derived from AMSET without the carriers' screening of phonons (r2SCAN's bands fitted to HSE06's, with spin-orbit coupling), and from the phonons' Boltzmann equation (r2SCAN+rVV10) predicts that tetragonal ordered Mg0.5Hg0.5Te (space group I-42d) (temperature: 300) has a peak n-type ZT at 600 K with the lattice thermal conductivity scaled from 300 K of 0.415.

r2SCAN predicts that monoclinic Ba2TaN3 (space group C2/c) has a percentage of the positive CTE contribution offset by negative-Grüneisen modes at room temperature (r2SCAN) of 0.00 %, an αV/3 at room temperature (r2SCAN, full QHA) of 11.1 10⁻⁶/K and a r2SCAN-calculated strength of the thermoelastic relaxation at room temperature of 11.36 parts per thousand.

r2SCAN+rVV10 with independent particles and HSE06's gap gives monoclinic InTeS (space group P21/c) a polarization-dependent absorption edge shift of 0.55 eV, an IPA optical dielectric constant of 10.68, a maximum theoretical power conversion efficiency (PCE) of a solar absorber layer 500 nm thick of 7.7 % and an abs. coeff. (589 nm) of 13.94 per μm.

r2SCAN predicts that La2SnO5 (space group Pnma) has a volume of 16.4 Å³ per atom.

r2SCAN+U gives Ruddlesden-Popper K3Ni2F7 a density ρ of 3.60 g cm⁻³ and an E_hull (compound itself excluded from the hull) of 0 meV per atom.

r2SCAN+rVV10 gives tetragonal TaAl5(113) surface (space group P4/nmm) a surface energy γ of 1.52 J/m².

r2SCAN predicts that hexagonal Ti10Ga3Sb3 (space group P-62m) has a net magnetic moment μ of 0.00 μB/atom.

HSE06 predicts that rhombohedral CuNiF6 (space group R-3) has a calculated band gap of 1.36 eV.

Boltzmann equation in r2SCAN+rVV10 gives Hg5Te4Se (space group R3m) an average phonon broadening relative to mode frequency at room temperature from the BTE with the r2SCAN functional of 14.65 %.

r2SCAN predicts that hexagonal LaRh3Ge2 (space group P63/mmc) has a density ρ of 9.28 g cm⁻³, an E_hull (compound itself excluded from the hull) of 125 meV per atom, a cohesive energy of 5.45 eV/atom and an electronic DOS g(EF) of 0.51 per eV per atom.

r2SCAN gives monoclinic Ti2O(PO4)2 (space group C2/m) a modulus of rigidity of 57 GPa and a Young's modulus of 142 GPa.

r2SCAN+rVV10 gives monoclinic CuIn5S8 (space group C2) a density ρ of 4.37 g cm⁻³, an E_hull (compound itself excluded from the hull) of 55 meV per atom and a cohesive energy of 3.69 eV/atom. In experiments on Cu0.5In2.5S4 (alloy, spinel, Fd-3m), the density is 4.85 g/cm³ (X-ray density).

r2SCAN predicts that orthorhombic Y3GaS6(221) surface (space group Cmc21) has a surface energy γ of 0.60 J/m².

DD-RSH-CAM with spin-orbit coupling predicts that orthorhombic Si2Se (space group Ama2) has a calculated band gap of 0.82 eV.

r2SCAN gives orthorhombic MoOF3 (molybdenum oxide trifluoride) (space group Cmcm) a bulk elastic modulus of 63 GPa.

Meep, on r2SCAN with the gap of HSE06 gives tetragonal NiTaO4 (space group I41md) a wire-grid polarizer extinction ratio at 365 nm of 7.4 dB and a wire-grid transmission for the passed polarisation at 365 nm of 76 %.